DFT results

- tetragonal BaMg4GeSi2 in P4/mmm: r2SCAN compression modulus 54 GPa
- hexagonal Sc3Ga in P63/mmc: r2SCAN compression modulus 70 GPa